{"formula": "elpasolite Cs2NaBiF6", "sg": "Fm-3m", "case": "neutral F-site vacancy, cell size N_atoms = 30", "xc": "LDA", "net spin magnetic moment per cell [μB]": 1, "maximum spin magnetic moment on a single atom [μB]": 0.552}
{"formula": "Cs2AgVS4", "sg": "Fddd", "case": "substitutional W impurity at the vanadium site, substitution level 1/4", "xc": "PBEsol", "net spin magnetic moment per cell [μB]": 1, "maximum spin magnetic moment on a single atom [μB]": 0.266}
{"formula": "MnS2", "case": "substitutional Fe impurity at the Mn site in a sheet, 25% Fe doping", "xc": "PBEsol+U", "net spin magnetic moment per cell [μB]": 13, "maximum spin magnetic moment on a single atom [μB]": 3.667}
{"formula": "HfZrSSe3", "sg": "P2/m", "case": "neutral Se-site vacancy (site 3 of 3), cell size N_atoms = 24", "xc": "r²SCAN+D3(BJ)", "remark": "doubtful: the moment doesn't fit the electron count, so bands are partly filled on this k-mesh", "net spin magnetic moment per cell [μB]": 1.643, "maximum spin magnetic moment on a single atom [μB]": 0.268}
{"formula": "ordered Mg0.25Zn0.75S", "sg": "I-42m", "case": "substitutional Sb impurity at the S site, substitution level 1/16", "xc": "mBJ", "remark": "doubtful", "net spin magnetic moment per cell [μB]": 1, "maximum spin magnetic moment on a single atom [μB]": 0.304}
{"formula": "Cu2NiSnO4", "sg": "P2/m", "case": "substitutional Zn impurity at the Cu site (site 1 of 2), substitution level 1/8", "xc": "BEEF-vdW", "remark": "doubtful: the moment doesn't fit the electron count, so bands are partly filled on this k-mesh", "net spin magnetic moment per cell [μB]": 7.722, "maximum spin magnetic moment on a single atom [μB]": 1.512}
{"formula": "Hg3Te2Cl2", "sg": "I213", "case": "As substituting for Te, 1 in 8", "xc": "rMS-RPBEl", "net spin magnetic moment per cell [μB]": 0.998, "maximum spin magnetic moment on a single atom [μB]": 0.233}
{"formula": "Bi2SO6", "sg": "C2/c", "case": "substitutional H impurity at the O site (site 1 of 3), 2.78% H doping", "xc": "LDA", "net spin magnetic moment per cell [μB]": 1, "maximum spin magnetic moment on a single atom [μB]": 0.463}
{"formula": "ScInAlN3", "sg": "P3m1", "case": "neutral N-site vacancy (next to 3 In and 1 Sc), cell size N_atoms = 48", "xc": "r²SCANh", "remark": "doubtful", "net spin magnetic moment per cell [μB]": 0.500, "maximum spin magnetic moment on a single atom [μB]": 0.059}
{"formula": "MgCd2ZnTe4", "sg": "Pmm2", "case": "neutral Mg-site vacancy, cell size N_atoms = 32", "xc": "GAM", "remark": "doubtful: the moment doesn't fit the electron count, so bands are partly filled on this k-mesh", "net spin magnetic moment per cell [μB]": 0.878, "maximum spin magnetic moment on a single atom [μB]": 0.083}
{"formula": "K6CdTe4", "sg": "P63mc", "case": "neutral Cd-site vacancy, cell size N_atoms = 44", "xc": "SOGGA", "net spin magnetic moment per cell [μB]": 2, "maximum spin magnetic moment on a single atom [μB]": 0.262}
{"formula": "MgY2O4", "sg": "Imma", "case": "substitutional Sr impurity at the Y site (6-fold site), substitution level 1/8", "xc": "PBEsol", "net spin magnetic moment per cell [μB]": 0.905, "maximum spin magnetic moment on a single atom [μB]": 0.145}
{"formula": "In2Ga3AsSb4", "sg": "Cm", "case": "neutral Sb-on-Ga antisite (site 2 of 3), 30-atom cell", "xc": "HSEsol", "remark": "doubtful", "net spin magnetic moment per cell [μB]": 0.500, "maximum spin magnetic moment on a single atom [μB]": 0.041}
{"formula": "CsSnGaF6", "sg": "P1", "case": "neutral interstitial H, cell size N_atoms = 27", "xc": "LDA", "net spin magnetic moment per cell [μB]": 1, "maximum spin magnetic moment on a single atom [μB]": 0.405}
{"formula": "YInAl6N8", "sg": "Pm", "case": "substitutional Hg impurity at the Al site (site 2 of 6), substitution level 1/12", "xc": "CAM-B3LYP", "net spin magnetic moment per cell [μB]": 1, "maximum spin magnetic moment on a single atom [μB]": 0.396}
{"formula": "KSrBrI2", "sg": "Cmcm", "case": "neutral Sr-on-I antisite, 30-atom cell", "xc": "r²SCAN+rVV10", "net spin magnetic moment per cell [μB]": 1, "maximum spin magnetic moment on a single atom [μB]": 0.161}
{"formula": "Rb2K2HgP2", "sg": "R-3m", "case": "Al substituting for Hg, 1 in 4", "xc": "r²SCAN+rVV10", "remark": "doubtful", "net spin magnetic moment per cell [μB]": 0.243, "maximum spin magnetic moment on a single atom [μB]": 0.012}
{"formula": "Na2MnGeO4", "sg": "Pc", "case": "neutral Na-site vacancy (site 1 of 2), cell size N_atoms = 32", "xc": "r²SCAN+rVV10", "net spin magnetic moment per cell [μB]": 19, "maximum spin magnetic moment on a single atom [μB]": 4.093}
{"formula": "TaMoSe2Te2", "sg": "P3m1", "case": "substitutional Br impurity at the Te site (site 1 of 4), substitution level 1/12", "xc": "HISS", "remark": "doubtful", "net spin magnetic moment per cell [μB]": 4.96, "maximum spin magnetic moment on a single atom [μB]": 0.574}
{"formula": "Rb4KH5", "sg": "R-3m", "case": "Ba substituting for Rb (site 2 of 2), 1 in 12", "xc": "r²SCAN50", "remark": "doubtful", "net spin magnetic moment per cell [μB]": 0.500, "maximum spin magnetic moment on a single atom [μB]": 0.024}
{"formula": "In3N2As", "sg": "P3m1", "case": "substitutional Sn impurity at the As site (site 2 of 2), substitution level 1/6", "xc": "LDA", "remark": "doubtful", "net spin magnetic moment per cell [μB]": 0.000, "maximum spin magnetic moment on a single atom [μB]": 0.000}
{"formula": "ZrGeO4", "sg": "I41/a", "case": "Ga substituting for Zr, 1 in 8", "xc": "r²SCAN", "net spin magnetic moment per cell [μB]": 1, "maximum spin magnetic moment on a single atom [μB]": 0.075}
{"formula": "PtAuCuIn", "sg": "I-4m2", "case": "substitutional Fe impurity at the Pt site, substitution level 1/8", "xc": "r²SCAN", "remark": "doubtful", "net spin magnetic moment per cell [μB]": 2.775}
{"formula": "ordered Ga0.2Al0.8N", "sg": "I4/m", "case": "substitutional Hg impurity at the Ga site, substitution level 1/4", "xc": "mTASK", "net spin magnetic moment per cell [μB]": 0.925, "maximum spin magnetic moment on a single atom [μB]": 0.154}
{"formula": "Hf2TiSiC4", "sg": "P3m1", "case": "Nb substituting for Ti, 1 in 4", "xc": "HSE06", "remark": "doubtful", "net spin magnetic moment per cell [μB]": 0.444, "maximum spin magnetic moment on a single atom [μB]": 0.023}
{"formula": "Ac2ZnMnO6", "sg": "C2/m", "case": "neutral O-site vacancy (site 1 of 2), cell size N_atoms = 30", "xc": "PBEsol", "net spin magnetic moment per cell [μB]": 9, "maximum spin magnetic moment on a single atom [μB]": 2.828}
{"formula": "scheelite HfGeO4", "case": "substitutional W impurity at the Ge site, substitution level 1/4", "xc": "r²SCAN+rVV10", "net spin magnetic moment per cell [μB]": 2, "maximum spin magnetic moment on a single atom [μB]": 0.969}
{"formula": "Ca2MnPd3As4", "sg": "P-4m2", "case": "substitutional Cd impurity at the Ca site, substitution level 1/8", "xc": "r²SCAN", "remark": "doubtful", "net spin magnetic moment per cell [μB]": 15.15}
{"formula": "NiCl2", "sg": "P63mc", "case": "substitutional Al impurity at the Ni site, substitution level 1/18", "xc": "MS-PBEl", "net spin magnetic moment per cell [μB]": 33, "maximum spin magnetic moment on a single atom [μB]": 1.574}
{"formula": "Nb3Ni5Sb5", "sg": "C2", "case": "Mn substituting for Nb (site 1 of 2), 1 in 6", "xc": "PBEsol", "remark": "doubtful: it relaxed to a cell whose proportions differ from the given one's by over 8%", "net spin magnetic moment per cell [μB]": 2.077, "maximum spin magnetic moment on a single atom [μB]": 3.039}
{"formula": "NaSr2TlCl6", "sg": "R3", "case": "substitutional Zn impurity at the Tl site, substitution level 1/4", "xc": "PBEsol", "net spin magnetic moment per cell [μB]": 1, "maximum spin magnetic moment on a single atom [μB]": 0.422}
{"formula": "MgAl2O4", "sg": "Cmcm", "case": "substitutional Ru impurity at the Al site, substitution level 1/12", "xc": "Hartree-Fock", "net spin magnetic moment per cell [μB]": 1, "maximum spin magnetic moment on a single atom [μB]": 0.788}